| Formula | Space group | System | Theory | Remark | E_form [eV/atom] |
|---|---|---|---|---|---|
| orthorhombic ZrTi2WN2 | Amm2 | - | MS0 | doubtful: it includes the strain energy of another functional's geometry | -1.0 |
| Sn2S3Te | C2/m | sheet, 1 layer | r²SCAN+D3(BJ) | - | -0.4 |